First-principles data

CuTe3TiTl (010) (No. 11), thickness t = 7.8 Å | HSEsol (remark: doubtful: this k-mesh is coarse for a metal) | ionization potential (IP) 5.35 eV
ordered Ge0.5Si0.5O2 (001) (No. 113), thickness t = 11.2 Å | DFT (r2SCAN) | ionization potential (IP) 6.69 eV
Ca4PbTe5 (110) (No. 139), thickness t = 9.5 Å | vdW-DF3-opt2 | ionization potential (IP) 4.69 eV
Al2Ga3P4Sb (010) (No. 44), thickness t = 4.0 Å | MVS | ionization potential (IP) 5.20 eV
ordered Sc0.5Ga0.5N (10-10) (No. 166), thickness t = 5.4 Å | rVV10 | ionization potential (IP) 3.77 eV
CaPZn (001) (No. 12), thickness t = 18.8 Å | PBEsol+D3(BJ) | ionization potential (IP) 3.02 eV
ordered CdSe0.5Te0.5 (010) (No. 8), thickness t = 11.1 Å | DFT (r2SCAN) | ionization potential (IP) 5.71 eV
ordered Rb0.5Li0.5Cl (100) (No. 63), thickness t = 6.1 Å | DFT (LDA) | ionization potential (IP) 6.04 eV
AuC2Cs (110) (No. 123), thickness t = 6.7 Å | r²SCAN+rVV10+SOC | ionization potential (IP) 4.26 eV
Ge2H3Si10, sheet, Br substituted for the outermost H atoms | DFT (PBEsol) | ionization potential (IP) 5.17 eV
Ba4SbBiO (I4mm), (100) surface, 10.4 Å film | hybrid DFT (HSE06) | ionization potential (IP) 2.42 eV
Cd2P2Ra (11-20) (No. 164), thickness t = 4.4 Å | DFT (PBEsol) | ionization potential (IP) 3.87 eV
Mo2SSe2Te (No. 12), sheet, layer number N = 1 | HSE06+D3 (remark: doubtful) | ionization potential (IP) 5.29 eV
AgS2Sb (100) (No. 99), thickness t = 8.2 Å | rMS-RPBEl | ionization potential (IP) 4.89 eV
NiAs-type MgSe (10-10), thickness t = 10.0 Å | DFT (r2SCAN) | ionization potential (IP) 6.36 eV
Na4InBr5 (I4/m), (001) surface, 12.2 Å film | N12 | ionization potential (IP) 5.00 eV